With r2SCAN meta-GGA, we obtain for the C–Re complex (C_S–Re_Mo) in 2H-MoS2 (2H polytype, at the measured lattice, charge -1, Cs symmetry, local vibrational mode: the highest of 3, mainly a stretch of Re-C) a proportion of the vibrational mode's kinetic energy localised on the carbon of the defect of 0.94 and a vibration angle of the defect's C atom with respect to the c-axis of 57 degrees.
With HSE06-D3(BJ)//r2SCAN+rVV10, we obtain for the etch step (*Ge)(*GeH)2Ge• + ClF3(g) → (*Ge)(*GeH)2GeF + ClF2(g) (the dangling bond taking F from ClF3) on hydrogen-terminated germanium (110) with one Ge-H bond per top-layer atom (1.36 nm² cell) (remark: not checked against measurements; other bonds change too) a ΔE (separated reactants → adsorbed products) of -4.84 eV.
Calculations on the O atom (of those within 4 Å) whose 1s level changes most at an O vacancy (charge 0) in amorphous In-Ga-Zn oxide (In:Ga:Zn = 3:1:1) with r2SCAN with half a core hole (remark: such values missed their lab check; a learned potential made the glass; some sites may ionize in a larger cell; some sites aren't minima in HSE06; some sites include a lasting rearrangement of the glass) yield an onset energy E_onset of the O K absorption edge at 0.25 Mb (average of 31 site values, 1 eV broadening, calibrated against the measured ZnO peak) of 531.32 eV, a lowest O K-edge XAS onset energy among 31 sites (at a cross section of 0.25 Mb, broadened by 1 eV, aligned to the experimental ZnO peak) of 529.60 eV, an upper end of the range of oxygen K-edge onsets across 31 sites (defined at 0.25 Mb, 1 eV spectral broadening, energy axis calibrated with the measured ZnO peak) of 532.36 eV, a 1σ width of the distribution of O K-edge absorption onset energies over 31 sites of 0.67 eV, an average O K-edge XAS onset for the 3 atoms with 2 In and 1 Ga nearest neighbors (σ_abs = 0.25 Mb, 1 eV broadening, calibrated against the measured peak of ZnO) of 531.33 eV and an O K-edge onset for O bonded to 2 In + 1 Ga + 1 Zn (σ = 0.25 Mb, 1 eV broadening, calibrated to expt. ZnO peak, avg. of 3 sites) of 531.56 eV.
Calculations on a polar o-phase (Pca21) HfO2 (010) film with 6 layers of metal ions and vacuum on both sides (polar axis c, 2×1 cell, bare, doped with 2 Al for Hf and 1 O vacancy per 53 Å² cell, dopants in the outermost cation layer at the face with the higher vacuum level before doping) with r2SCAN+rVV10 (remark: this method missed its lab check; the doped film is only metastable with the dopants in the middle) yield a segregation energy E_seg relative to the slab centre (negative = favourable) of -0.558 eV per Al.
With r2SCAN meta-GGA, we obtain for an O atom (bonded to 3 Ga; 3.57 Å from the defect) at interstitial H (charge -1; as a hydroxyl; nearest metals Ga at 2.3 Å, Zn at 2.4 Å, Ga at 2.6 Å, Ga at 3.1 Å and Zn at 3.2 Å) in a-Ga-Zn-O (cation ratio Ga:Zn = 5:1) (remark: such values missed their lab check; a learned potential made the glass; metals trap two of the electrons) a C_Q(¹⁷O) of 5.69 MHz and a ηQ of 0.15.
Calculations on an O atom (of a hydroxyl; neighbours Ga at 1.94 Å (which has 4 O), Zn at 2.19 Å (5 O), Zn at 2.31 Å (4 O); H at 0.973 Å; 0.97 Å from the defect) at interstitial H (charge +1; as a hydroxyl; nearest metals Zn at 2.4 Å, Ga at 2.5 Å, In at 2.7 Å, Zn at 2.8 Å and Ga at 3.1 Å) in amorphous In-Ga-Zn oxide (In:Ga:Zn = 2:1:1) with LAK with a full core hole on r2SCAN geometries (remark: such values missed their lab check; a learned potential made the glass) yield an E_onset(with defect) − E_onset(without defect) for the same atom's O K-edge absorption of 1.71 eV and a defect-induced shift of the same atom's O K-edge absorption centroid of 0.71 eV.
With r2SCAN meta-GGA, we obtain for the Al–F complex (Al_Si–F_i) in α-quartz SiO2 (No. 154) (net spin 0 μB at charge 0 and 1 μB at charge -1) (remark: the same atoms are lower as another defect; a lower electronic state was found; such energies were too low in their lab check) a vertical PL energy, conduction band electron captured by the defect at q = 0 of 0.96 eV and a vertical optical ionization energy, hole to the valence band, initial charge state 0 of 5.64 eV.
With RPBE on rescaled r2SCAN geometries, we obtain for a free-standing 0.97 nm diameter [110] nanowire of Al3Hf (No. 139) (D022 structure, 24 atoms per repeat, as Al18Hf6) (remark: this method missed its lab check on elements' work functions) a WF of 3.88 eV.
Calculations on N_i migration in WC (No. 187) (at rest N takes a site of C and pushes that atom out, in the fastest direction, nearly isotropic, under 1 bar each of NH3 and H2, as if the solution stayed dilute and no compound formed) with r2SCAN+rVV10 + harmonic transition-state theory on rescaled r2SCAN geometries and vibrations (remark: not checked against measurements; a lower path may have been missed) yield a log₁₀ of the permeability Φ (atoms m⁻¹ s⁻¹) at 100 °C of -70.1, a log₁₀ of the permeability Φ (atoms m⁻¹ s⁻¹) at 400 °C of -28.0 and a log₁₀ of the permeability Φ (atoms m⁻¹ s⁻¹) at 800 °C of -8.3.
With r2SCAN meta-GGA, we obtain for vacancy-mediated Ir diffusion in Ti (No. 194) (on Ti's site, paired with a vacancy of Ti) (remark: not checked against measurements; a lower path may be missing) an Em in the (001) plane of 1.01 eV and a highest transition-state energy among the impurity hops, referenced to the ground-state impurity–vacancy complex of 1.01 eV.
Calculations on [Zr(C3H7NO2)(OH)4(H2O)] in aqueous solution (distorted octahedral, singlet, ligand bound by 1 carboxyl O, protonated at amine N; ligand, in any protonation state: β-alaninate) with ωB97M-V/SMD//B3LYP-D4 with no outer waters yield an IAO charge on Zr of 1.69 e, an intrinsic atomic orbital charge on the β-alaninate ligand of 0.19 e, an average intrinsic atomic orbital (IAO) charge per OH ligand of -0.51 e, a total IAO partial charge of the H₂O ligand of 0.15 e and a q_IAO(most positive H) of 0.432 e.
With r2SCAN+rVV10, we obtain for the reaction Ga(C2H5)3(g) → Ga(C2H5)2* + C2H5* (dissociative adsorption) at neighbouring atoms of two dimers in one row (bare Si and bare Si) on Si(001)-(2×1):H surface, apart from the reacting sites (2.36 nm² cell) a d(Ga-Si) of the new bond, product of 2.41 angstrom and a d(C-Si) of the new bond, product of 1.90 angstrom.